Relaxed structures from a DFT study of Sc on Ga's site in GaAl3P4 (P-43m)

They can include metastable forms and reference structures, such as a clean host or a free molecule. Learned potentials proposed many of the starting structures, and made any amorphous part.

A periodic cell (Al36Ga11P48Sc), relaxed in r2SCAN:
96
Lattice="5.4726 10.9453 5.4726 5.4726 5.4726 -10.9453 -5.4726 10.9453 -5.4726" pbc="T T T"
P 1.369 15.05 -12.316
Al 2.712 8.235 -10.949
Ga 0.002 10.947 -10.948
Al 2.736 13.682 -10.945
Ga -0.002 16.419 -10.948
Al 2.735 19.154 -10.94
P 4.102 9.578 -9.576
P 1.371 12.314 -9.579
P -1.369 15.049 -9.578
P 4.106 15.047 -9.579
P 1.369 17.784 -9.575
P 4.104 20.524 -9.577
Al 0.002 8.209 -8.21
Al 5.475 8.239 -8.18
Al 2.735 10.944 -8.209
Al 0.003 13.678 -8.215
Al 5.471 13.678 -8.208
Al 2.738 16.412 -8.213
Al 5.471 19.153 -8.212
Al 2.734 21.885 -8.206
Al 5.468 24.598 -8.178
P 1.371 15.044 -6.851
P 4.097 6.846 -6.845
P 1.368 9.576 -6.842
P 6.841 9.596 -6.819
P -1.373 12.319 -6.848
P 4.098 12.315 -6.843
P 6.84 15.048 -6.843
P 4.102 17.786 -6.848
P 1.365 20.521 -6.841
P 6.828 20.535 -6.848
P 4.095 23.245 -6.824
Al 2.735 2.735 -5.47
Ga -0.002 5.474 -5.47
Al -2.705 8.181 -5.477
Al 2.731 8.205 -5.47
Ga -0.003 10.946 -5.475
Ga 5.458 10.946 -5.461
Al -2.707 13.712 -5.47
Al 2.735 13.681 -5.474
Al 8.175 13.65 -5.468
Ga 0.012 16.419 -5.487
Ga 5.473 16.419 -5.473
Al 2.741 19.155 -5.479
P 1.367 6.841 -4.102
P -1.37 9.578 -4.103
P 4.095 9.571 -4.102
P 1.37 12.312 -4.106
P 6.819 12.299 -4.092
P 4.104 15.048 -4.108
P -1.346 15.069 -4.105
P 1.381 17.772 -4.126
P 6.844 17.79 -4.103
P 4.124 20.518 -4.123
P -4.021 12.406 -4.021
P 9.482 14.958 -4.012
Al 0.004 19.123 -2.77
Al 2.766 21.886 -2.768
Al 2.737 5.471 -2.738
Al 0.001 8.209 -2.736
Al 5.472 8.208 -2.738
Al 2.731 10.939 -2.735
Al -2.711 10.952 -2.711
Al 0.005 13.681 -2.737
Al 5.467 13.683 -2.731
Al 2.739 16.412 -2.738
Al 8.176 16.413 -2.706
P 1.46 20.431 -1.463
P 1.37 4.105 -1.372
P -1.372 6.844 -1.372
P 4.103 6.843 -1.375
P 1.367 9.574 -1.367
P -1.356 12.321 -1.357
P 4.097 12.313 -1.372
P 1.368 15.051 -1.369
P -1.374 17.791 -1.373
P 4.121 17.773 -1.378
P 6.822 15.045 -1.348
Ga -0.001 5.473 -0.001
Al 2.737 8.205 -0.002
Ga 0 10.945 0
Ga 5.471 10.947 0.001
Al 2.734 13.68 -0.002
Ga 0 16.422 0
Sc 0.004 21.87 0.004
P 1.369 6.842 1.369
P 4.102 9.576 1.367
P 1.356 12.315 1.356
P 6.842 12.316 1.372
P 4.097 15.063 1.356
P 1.372 17.792 1.371
Al 2.736 5.471 2.736
Al 2.712 10.947 2.713
Al 5.468 13.707 2.712
Al 2.735 16.416 2.736
P 4.024 12.395 4.025
